DFT results

Task: estimate the ωB97M-V/C-PCM//B3LYP-D4 result for the aqueous cleavage of the Ga-O bond of Ga(OH)2(H2O)-OZn(OH)(H2O)2 (a cluster model of an oxide of In, Ga, Zn or Sn, such as IGZO or ITO) by HCl (3 further explicit waters, etchant at 1 mol/L, its parts already together, a path on which the metal first binds the new group) (remark: this method missed its lab check; includes the metal's uptake of water; the metal may hold too few waters; forms with a further bridge, which can be much lower, were left out).
Answer: relative Gibbs energy of the pre-reactive complex (25 °C, separated reactants as zero) -70.7 kJ mol⁻¹, ΔG‡(TS1) vs. separated reactants (Ga–Cl formation, 25 °C) -55.4 kJ mol⁻¹, G(intermediate) − G(separated reactants) at 25 °C (bond intact, new non-aqua ligand on the metal) -61.4 kJ mol⁻¹, free energy of the second transition state (Ga–O bond breaking) relative to the isolated reactants at 25 °C -37.1 kJ mol⁻¹ and ΔG_PC relative to isolated reactants (T = 25 °C) -29.3 kJ mol⁻¹

Q: What does ωB97M-V/C-PCM//B3LYP-D4 give for the aqueous cleavage of the Ge-O bond of Ge(OGeH3)(OH)2-OGeH3 (a cluster model of GeO2) by HCl (3 further explicit waters, etchant at 1 mol/L, its parts already together, associative path) (remark: this method missed its lab check)?
A: The relative Gibbs energy of the pre-reactive complex (25 °C, separated reactants as zero) is 13.3 kJ mol⁻¹, the first transition-state free energy with respect to infinitely separated reactants (germanium–chlorine bond formation and hydrogen transfer, 25 °C) is 4.5 kJ mol⁻¹, the ΔG_IM relative to the sum of the isolated reactants (adduct intermediate, T = 25 °C) is -1.7 kJ mol⁻¹, the free energy of the second transition state (Ge–O bond breaking) relative to the isolated reactants at 25 °C is 12.3 kJ mol⁻¹ and the ΔG_PC relative to isolated reactants (T = 25 °C) is 13.1 kJ mol⁻¹.

Q: What does LC-ωPBE-D3(BJ)/SMD//B3LYP-D4 give for the aqueous cleavage of the Sn-O bond of Sn(OH)3-OSn(OH)2CH3 (a cluster model of a tin-oxo resist) by HF with H3O⁺ (3 further explicit waters, etchant at 1 mol/L, its parts already together, a path on which the metal first binds the new group) (remark: this method missed its lab check; includes the metal's uptake of water; the metal may hold too few waters; forms with a further bridge, which can be much lower, were left out)?
A: The relative Gibbs energy of the pre-reactive complex (25 °C, separated reactants as zero) is -86.2 kJ mol⁻¹, the ΔG‡(TS1) vs. separated reactants (Sn–F formation, 25 °C) is -40.4 kJ mol⁻¹, the relative Gibbs energy of intermediate 1 (bond intact, new group other than H2O on the metal center, 25 °C, separated reactants = 0) is -98.4 kJ mol⁻¹, the free energy at 25 °C of the second activated complex (2 hydrogen transfers) relative to the sum of the individual reactant free energies is -83.2 kJ mol⁻¹, the Gibbs energy of the 2nd intermediate with respect to the infinitely separated reactants at 25 °C (bond retained, new group other than water coordinated to the metal) is -105.6 kJ mol⁻¹ and the TS3 free energy vs. free reactants (Sn-O bond rupture, 25 °C) is -70.7 kJ mol⁻¹.

Q: What does ωB97M-V/SMD//B3LYP-D4 give for the Si–Ge bond oxidation reaction between SiH2(GeH3)-GeH3 (cluster representation of SiGe) and the aqueous H2O2/NH3 system (stepwise oxidation mechanism, with 3 additional explicit waters, etchant as a preformed complex at 1 M) (remark: this method missed its lab check)?
A: The relative Gibbs energy of the pre-reactive complex (25 °C, separated reactants as zero) is 27.5 kJ mol⁻¹, the ΔG‡(TS1) vs. separated reactants (Si–O formation, 25 °C) is 59.0 kJ mol⁻¹, the ΔG_IM relative to the sum of the isolated reactants (adduct intermediate, T = 25 °C) is 50.3 kJ mol⁻¹, the Gibbs energy of the second transition state relative to the separated reactants (Ge-O forms, Si-Ge breaks, O-O breaks and 2 H transfers, 25 °C) is 90.7 kJ/mol and the ΔG_PC relative to isolated reactants (T = 25 °C) is -388.3 kJ mol⁻¹.

Task: estimate the ωB97M-V/SMD//B3LYP-D4 result for Ge–Si bond cleavage in GeH(OH)2-SiH3 (a cluster model of SiGe) by F⁻ in aqueous solution (associative attack at 1 molar etchant, with 3 more water molecules included explicitly) (remark: this method missed its lab check).
Answer: relative Gibbs energy of the pre-reactive complex (25 °C, separated reactants as zero) 23.9 kJ mol⁻¹, ΔG‡(TS1) vs. separated reactants (Ge–F formation, 25 °C) 42.7 kJ mol⁻¹, Gibbs energy change from the separated reactants to the first intermediate (adduct) at 25 °C 31.0 kJ mol⁻¹, free energy of the second transition state (Ge–Si bond breaking) relative to the isolated reactants at 25 °C 131.1 kJ mol⁻¹, Gibbs energy of the 2nd intermediate with respect to the infinitely separated reactants at 25 °C (bond ruptured, new group attached to the centre) 124.3 kJ mol⁻¹ and relative Gibbs energy of the third transition state (hydrogen transfer, 25 °C, separated reactants = 0) 129.4 kJ mol⁻¹

Task: estimate the r2SCAN-D4/SMD//B3LYP-D4 result for aqueous-phase Si–Br cleavage through NH3 attack on a Si(SiH3)3–Br cluster representing silicon after halogen etching (associative attack at 1 molar etchant, with 3 more water molecules included explicitly) (remark: this method missed its lab check).
Answer: relative Gibbs energy of the pre-reactive complex (25 °C, separated reactants as zero) 27.3 kJ mol⁻¹, ΔG‡(TS1) vs. separated reactants (Si–N formation, 25 °C) 47.9 kJ mol⁻¹, ΔG_IM relative to the sum of the isolated reactants (adduct intermediate, T = 25 °C) 1.7 kJ mol⁻¹ and ΔG_PC relative to isolated reactants (T = 25 °C) 6.5 kJ mol⁻¹

Task: estimate the ωB97M-V/SMD//B3LYP-D4 result for aqueous Si-N bond rupture in the Si(NHSiH3)(OSiH3)(OH)-NHSiH3 cluster model of Si oxynitride with HF as the etching species (associative attack at 1 molar etchant, with 3 more water molecules included explicitly) (remark: this method missed its lab check).
Answer: relative Gibbs energy of the pre-reactive complex (25 °C, separated reactants as zero) 38.8 kJ mol⁻¹, ΔG‡(TS1) vs. separated reactants (Si–F formation, 25 °C) 51.8 kJ mol⁻¹, Gibbs energy change from the separated reactants to the first intermediate (adduct) at 25 °C -7.5 kJ mol⁻¹, Gibbs free energy of the second intermediate (adduct) relative to the separated reactants at 25 °C -7.8 kJ mol⁻¹, free energy of the second transition state (Si–N bond breaking) relative to the isolated reactants at 25 °C 0.9 kJ mol⁻¹ and ΔG_PC relative to isolated reactants (T = 25 °C) -15.2 kJ mol⁻¹

Q: What does PBE0-D3(BJ)/SMD//B3LYP-D4 give for the aqueous-phase reaction of OH⁻/N(CH3)4⁺ with the low-k OSG model cluster Si(OSiH3)2(CH3)–OSiH3 that breaks the Si–O bond (3 additional explicit water molecules, 1 M preassociated etchant, associative pathway) (remark: this method missed its lab check)?
A: The relative Gibbs energy of the pre-reactive complex (25 °C, separated reactants as zero) is 31.2 kJ mol⁻¹, the ΔG‡(TS1) vs. separated reactants (Si–O formation, 25 °C) is 59.9 kJ mol⁻¹, the ΔG_IM relative to the sum of the isolated reactants (adduct intermediate, T = 25 °C) is 23.5 kJ mol⁻¹, the free energy of the second transition state (Si–O bond breaking) relative to the isolated reactants at 25 °C is 39.2 kJ mol⁻¹ and the ΔG_PC relative to isolated reactants (T = 25 °C) is -13.7 kJ mol⁻¹.

Task: estimate the ωB97M-V/SMD//B3LYP-D4 result for the cleavage of the Ge–Si bond by aqueous HF2⁻ in the GeH2(OH)-SiH3 cluster model of SiGe (adduct-free direct pathway, 1 M etchant, 3 added explicit waters) (remark: this method missed its lab check).
Answer: relative Gibbs energy of the pre-reactive complex (25 °C, separated reactants as zero) 24.8 kJ mol⁻¹, Gibbs free energy of the first transition state (Ge-F bond formation and Ge-Si bond cleavage) relative to the separated reactants at 25 °C 144.8 kJ mol⁻¹, ΔG of the intermediate vs. separated reactants (bond broken, new group bound to the center, 25 °C) 137.6 kJ mol⁻¹, free energy at 25 °C of the second activated complex (2 hydrogen transfers) relative to the sum of the individual reactant free energies 143.7 kJ mol⁻¹ and ΔG_PC relative to isolated reactants (T = 25 °C) -17.4 kJ mol⁻¹

Q: What does ωB97M-V/C-PCM//B3LYP-D4 give for the aqueous cleavage of the Si-O bond of SiH2(SiH3)-OH (a cluster model of silicon) by HF with H3O⁺ (3 additional explicit water molecules, 1 M preassociated etchant, associative pathway) (remark: this method missed its lab check)?
A: The relative Gibbs energy of the pre-reactive complex (25 °C, separated reactants as zero) is 29.3 kJ mol⁻¹, the relative Gibbs free energy of TS1 (Si-F bond forming and 2 H transfers, 25 °C, separated reactants set to zero) is 51.1 kJ mol⁻¹, the ΔG_IM relative to the sum of the isolated reactants (adduct intermediate, T = 25 °C) is 14.0 kJ mol⁻¹ and the ΔG_PC relative to isolated reactants (T = 25 °C) is -2.3 kJ mol⁻¹.

Task: estimate the PBE0-D3(BJ)/SMD//B3LYP-D4 result for the aqueous cleavage of the Ti-N bond of Ti(OH)3-NH2 (a cluster model of the oxidised surface of a nitride of Ti) by HF (3 further explicit waters, etchant at 1 mol/L, a path on which the metal first binds the new group) (remark: this method missed its lab check; includes the metal's uptake of water; the metal may hold too few waters).
Answer: relative Gibbs energy of the pre-reactive complex (25 °C, separated reactants as zero) -13.8 kJ mol⁻¹, ΔG‡(TS1) vs. separated reactants (Ti–F formation, 25 °C) 13.8 kJ mol⁻¹, G(intermediate) − G(separated reactants) at 25 °C (bond intact, new non-aqua ligand on the metal) -41.7 kJ mol⁻¹, free energy of the second transition state (Ti–N bond breaking) relative to the isolated reactants at 25 °C -13.3 kJ mol⁻¹ and ΔG_PC relative to isolated reactants (T = 25 °C) -48.7 kJ mol⁻¹

Task: estimate the ωB97M-V/SMD//B3LYP-D4 result for the aqueous cleavage of the Si-O bond of Si(OH)3-OSiF3 (a cluster model of SiO2) by OH⁻ (3 further explicit waters, etchant at 1 mol/L, associative path) (remark: this method missed its lab check).
Answer: relative Gibbs energy of the pre-reactive complex (25 °C, separated reactants as zero) -25.9 kJ mol⁻¹, relative Gibbs free energy of TS1 (Si-O bond forming and 2 H transfers, 25 °C, separated reactants set to zero) 26.4 kJ mol⁻¹, ΔG_IM relative to the sum of the isolated reactants (adduct intermediate, T = 25 °C) -23.4 kJ mol⁻¹, free energy of the second transition state (Si–O bond breaking) relative to the isolated reactants at 25 °C -13.6 kJ mol⁻¹ and ΔG_PC relative to isolated reactants (T = 25 °C) -46.3 kJ mol⁻¹

Task: estimate the ωB97M-V/SMD//B3LYP-D4 result for the aqueous cleavage of the Si-H bond of Si(OSiH3)3-H (a cluster model of silicon's native oxide) by water (in neat water with 3 additional explicit waters, associative route) (remark: this method missed its lab check).
Answer: relative Gibbs energy of the pre-reactive complex (25 °C, separated reactants as zero) 26.5 kJ mol⁻¹, relative Gibbs free energy of TS1 (Si-O bond forming and 2 H transfers, 25 °C, separated reactants set to zero) 90.1 kJ mol⁻¹, ΔG_IM relative to the sum of the isolated reactants (adduct intermediate, T = 25 °C) 80.4 kJ mol⁻¹, Gibbs free energy of TS2 (Si–H bond cleavage with H transfer) relative to the separated reactants at 25 °C 112.4 kJ mol⁻¹ and ΔG_PC relative to isolated reactants (T = 25 °C) -66.3 kJ mol⁻¹

Task: estimate the ωB97M-V/SMD//B3LYP-D4 result for the Si–Si oxidation reaction between the HO2⁻ anion and the Si(SiH3)F2–SiH3 molecular cluster model of silicon in water (stepwise oxidation mechanism, 3 additional explicit waters, etchant concentration 1 mol/L) (remark: this method missed its lab check).
Answer: relative Gibbs energy of the pre-reactive complex (25 °C, separated reactants as zero) 16.4 kJ mol⁻¹, Gibbs energy change from the separated reactants to the first intermediate (adduct) at 25 °C 5.1 kJ mol⁻¹, Gibbs energy of the second transition state relative to the separated reactants (Si-O forms and Si-O breaks, 25 °C) 8.4 kJ/mol, Gibbs energy of the second intermediate relative to the separated reactants (with the bond whole, 25 °C) 5.3 kJ/mol, Gibbs energy of the third transition state relative to the separated reactants (Si-O forms and Si-O breaks, 25 °C) 15.5 kJ/mol and relative Gibbs energy of intermediate 3 (adduct, 25 °C, separated reactants = 0) -48.5 kJ mol⁻¹

Task: estimate the ωB97M-V/C-PCM//B3LYP-D4 result for F⁻-promoted Si–O bond hydrolysis of the SiO2 cluster model Si(OH)3-OSi(OH)3 in water (associative attack at 1 molar etchant, with 3 more water molecules included explicitly) (remark: this method missed its lab check).
Answer: relative Gibbs energy of the pre-reactive complex (25 °C, separated reactants as zero) -14.5 kJ mol⁻¹, ΔG_IM relative to the sum of the isolated reactants (adduct intermediate, T = 25 °C) 51.4 kJ mol⁻¹, Gibbs free energy of TS2 (Si–O bond cleavage with H transfer) relative to the separated reactants at 25 °C 50.6 kJ mol⁻¹ and ΔG_PC relative to isolated reactants (T = 25 °C) -8.1 kJ mol⁻¹

Q: What does r2SCAN-D4/SMD//B3LYP-D4 give for the reaction of the F⁻ ion with SiH(SiH3)2-H (a cluster model of Si) in water that breaks the Si-H bond (associative attack at 1 molar etchant, with 3 more water molecules included explicitly) (remark: this method missed its lab check)?
A: The relative Gibbs energy of the pre-reactive complex (25 °C, separated reactants as zero) is 33.9 kJ mol⁻¹, the ΔG‡(TS1) vs. separated reactants (Si–F formation, 25 °C) is 68.2 kJ mol⁻¹, the ΔG_IM relative to the sum of the isolated reactants (adduct intermediate, T = 25 °C) is 55.8 kJ mol⁻¹, the Gibbs free energy of TS2 (Si–H bond cleavage with H transfer) relative to the separated reactants at 25 °C is 100.6 kJ mol⁻¹ and the ΔG_PC relative to isolated reactants (T = 25 °C) is -5.5 kJ mol⁻¹.

Q: What does r2SCAN-D4/SMD//B3LYP-D4 give for aqueous Si-C bond breaking with water as the reactant (SiF3-CH2SiH3 cluster for SiC or SiCO) (in neat water with 3 additional explicit waters, associative route) (remark: this method missed its lab check)?
A: The relative Gibbs energy of the pre-reactive complex (25 °C, separated reactants as zero) is 18.0 kJ mol⁻¹, the ΔG‡(TS1) vs. separated reactants (Si–O formation, 25 °C) is 32.4 kJ mol⁻¹, the Gibbs energy change from the separated reactants to the first intermediate (adduct) at 25 °C is 17.9 kJ mol⁻¹, the relative free energy of the second transition structure (H transfer) at 25 °C, with the sum of the isolated reactants set to zero is 18.6 kJ mol⁻¹, the Gibbs free energy of the second intermediate (adduct) relative to the separated reactants at 25 °C is 17.2 kJ mol⁻¹ and the Gibbs energy of the third transition state relative to the separated reactants (Si-C breaks and H transfer, 25 °C) is 131.9 kJ/mol.

Q: What does LC-ωPBE-D3(BJ)/SMD//B3LYP-D4 give for F⁻-induced rupture of the Si–Si bond in the model SiGeSn cluster Si(SiH3)(SnH3)(OH)-SiH3 in water (associative attack at 1 molar etchant, with 3 more water molecules included explicitly) (remark: this method missed its lab check)?
A: The relative Gibbs energy of the pre-reactive complex (25 °C, separated reactants as zero) is 22.7 kJ mol⁻¹, the ΔG‡(TS1) vs. separated reactants (Si–F formation, 25 °C) is 49.7 kJ mol⁻¹, the Gibbs energy change from the separated reactants to the first intermediate (adduct) at 25 °C is 35.0 kJ mol⁻¹, the Gibbs free energy of TS2 (Si–Si bond cleavage) relative to the separated reactants at 25 °C is 90.8 kJ mol⁻¹, the Gibbs energy of the 2nd intermediate with respect to the infinitely separated reactants at 25 °C (bond ruptured, new group attached to the centre) is 79.3 kJ mol⁻¹ and the relative Gibbs energy of the third transition state (hydrogen transfer, 25 °C, separated reactants = 0) is 76.7 kJ mol⁻¹.

Q: What does r2SCAN-D4/SMD//B3LYP-D4 give for the aqueous cleavage of the Si-O bond of SiH-O at a corner of the cage Si4O6, whose other corners bear H (a cluster model of hydrogen silsesquioxane) by HF (associative attack at 1 molar etchant, with 3 more water molecules included explicitly) (remark: this method missed its lab check)?
A: The relative Gibbs energy of the pre-reactive complex (25 °C, separated reactants as zero) is 30.9 kJ mol⁻¹, the first transition-state free energy with respect to infinitely separated reactants (silicon–fluorine bond formation and hydrogen transfer, 25 °C) is 35.1 kJ mol⁻¹, the ΔG_IM relative to the sum of the isolated reactants (adduct intermediate, T = 25 °C) is 19.0 kJ mol⁻¹ and the ΔG_PC relative to isolated reactants (T = 25 °C) is -58.5 kJ mol⁻¹.

Task: estimate the ωB97M-V/SMD//B3LYP-D4 result for Ge–Si bond cleavage in Ge(SiH3)(OH)2-SiH3 (a cluster model of SiGe) by F⁻ in aqueous solution (associative attack at 1 molar etchant, with 3 more water molecules included explicitly) (remark: this method missed its lab check).
Answer: relative Gibbs energy of the pre-reactive complex (25 °C, separated reactants as zero) 25.8 kJ mol⁻¹, ΔG‡(TS1) vs. separated reactants (Ge–F formation, 25 °C) 46.5 kJ mol⁻¹, Gibbs energy change from the separated reactants to the first intermediate (adduct) at 25 °C 36.8 kJ mol⁻¹, free energy of the second transition state (Ge–Si bond breaking) relative to the isolated reactants at 25 °C 121.9 kJ mol⁻¹, Gibbs energy of the 2nd intermediate with respect to the infinitely separated reactants at 25 °C (bond ruptured, new group attached to the centre) 116.9 kJ mol⁻¹ and relative Gibbs energy of the third transition state (hydrogen transfer, 25 °C, separated reactants = 0) 124.6 kJ mol⁻¹

Q: What does PBE0-D3(BJ)/SMD//B3LYP-D4 give for the Si–Si cleavage step involving two HF molecules in aqueous silicon etching (cluster model Si(SiH3)(OH)2-SiH3) (3 additional explicit water molecules, 1 M preassociated etchant, associative pathway) (remark: this method missed its lab check)?
A: The relative Gibbs energy of the pre-reactive complex (25 °C, separated reactants as zero) is 20.5 kJ mol⁻¹, the relative Gibbs free energy of TS1 (Si-F bond forming and 3 H transfers, 25 °C, separated reactants set to zero) is 61.7 kJ mol⁻¹, the ΔG_IM relative to the sum of the isolated reactants (adduct intermediate, T = 25 °C) is 47.9 kJ mol⁻¹, the Gibbs energy at 25 °C of the second activated complex (Si–Si bond scission and 3 hydrogen transfers) taking the separated reactants as zero is 77.4 kJ mol⁻¹ and the ΔG_PC relative to isolated reactants (T = 25 °C) is -88.2 kJ mol⁻¹.

Task: estimate the LC-ωPBE-D3(BJ)/SMD//B3LYP-D4 result for the cleavage of the Y–O bond by aqueous HF2⁻ in the YCl2(H2O)-OY(OH)2(H2O) cluster model of Y2O3 (pathway with the entering group first bound to the metal, at 1 M etchant with 3 more explicit waters) (remark: this method missed its lab check; includes the metal's uptake of water; the metal may hold too few waters; forms with a further bridge, which can be much lower, were left out).
Answer: relative Gibbs energy of the pre-reactive complex (25 °C, separated reactants as zero) -100.2 kJ mol⁻¹, ΔG‡(TS1) vs. separated reactants (Y–F formation, 25 °C) -82.7 kJ mol⁻¹, relative Gibbs energy of intermediate 1 (bond intact, new group other than H2O on the metal center, 25 °C, separated reactants = 0) -134.7 kJ mol⁻¹, ΔG of TS2 vs. separated reactants (Y–F formation, 25 °C) -98.6 kJ mol⁻¹, Gibbs energy of the 2nd intermediate with respect to the infinitely separated reactants at 25 °C (bond retained, new group other than water coordinated to the metal) -158.0 kJ mol⁻¹ and relative free energy of TS3 (2 H transfers, 25 °C, isolated reactants = 0) -127.1 kJ mol⁻¹

Q: What does ωB97M-V/C-PCM//B3LYP-D4 give for the aqueous cleavage of the Si-O bond of Si(CH2NH2)(OH)2-OSiH3 (a cluster model of a low-k film or a silane's monolayer) by water (3 further explicit waters, in pure water, associative path) (remark: this method missed its lab check)?
A: The relative Gibbs energy of the pre-reactive complex (25 °C, separated reactants as zero) is -37.8 kJ mol⁻¹, the first transition-state free energy with respect to infinitely separated reactants (silicon–oxygen bond formation and hydrogen transfer, 25 °C) is 11.5 kJ mol⁻¹, the ΔG_IM relative to the sum of the isolated reactants (adduct intermediate, T = 25 °C) is -21.8 kJ mol⁻¹, the free energy of the second transition state (Si–O bond breaking) relative to the isolated reactants at 25 °C is 7.1 kJ mol⁻¹ and the ΔG_PC relative to isolated reactants (T = 25 °C) is -34.0 kJ mol⁻¹.

Q: What does LC-ωPBE-D3(BJ)/SMD//B3LYP-D4 give for Si–Si bond cleavage by water in the Si cluster model SiH(SiH3)F-SiH3 in the aqueous phase (in neat water with 3 additional explicit waters, associative route) (remark: this method missed its lab check)?
A: The relative Gibbs energy of the pre-reactive complex (25 °C, separated reactants as zero) is 16.7 kJ mol⁻¹, the ΔG_IM relative to the sum of the isolated reactants (adduct intermediate, T = 25 °C) is 67.6 kJ mol⁻¹, the Gibbs energy at 25 °C of the second activated complex (Si–Si bond scission and 2 hydrogen transfers) taking the separated reactants as zero is 101.3 kJ mol⁻¹ and the ΔG_PC relative to isolated reactants (T = 25 °C) is -74.8 kJ mol⁻¹.